Computed values

DFT (PBEsol) gives KLaHfTiO6 [F-43m] a mean electron effective mass of 0.60 electron masses.
DFT (PBEsol) gives Al2PAs [R3m] a mean electron effective mass of 0.31 electron masses.
DFT (r2SCAN) gives Zn2GeSiN4 [Pc] a mean electron effective mass of 0.27 electron masses.
GFN1-xTB (tight binding) predicts that HfGeSi4N8 [I-4] (+1.5% strain applied along the [001] axis) has a mean electron effective mass of 1.14 electron masses.